{"formula": "orthorhombic CeIn2", "sg": "Imma", "xc": "DFT (r2SCAN)", "In 5p PDOS per atom integrated over occupied states": 2.1, "band center ε_5p − EF of occupied In states [eV]": -2.49}
{"formula": "Tl6MnNbS8", "sg": "P-43m", "xc": "r2SCAN+rVV10", "S 3p PDOS per atom integrated over occupied states": 4.5, "VBM-referenced center of mass of the occupied S 3p partial DOS [eV]": -3.14}
{"formula": "Ba3Sc2O5S", "sg": "P4/mmm", "xc": "DFT (r2SCAN)", "S 3p PDOS per atom integrated over occupied states": 5.4, "VBM-referenced center of mass of the occupied S 3p partial DOS [eV]": -0.76}
{"formula": "orthorhombic EuB4O7", "sg": "Pmn2_1", "xc": "DFT (r2SCAN)", "Eu 5d PDOS per atom integrated over occupied states": 0.7, "VBM-referenced center of mass of the occupied Eu 5d partial DOS [eV]": -7.09, "Eu 4f PDOS per atom integrated over occupied states": 7.0, "VBM-referenced center of mass of the occupied Eu 4f partial DOS [eV]": -0.07, "B 2p PDOS per atom integrated over occupied states": 0.8, "VBM-referenced center of mass of the occupied B 2p partial DOS [eV]": -10.02}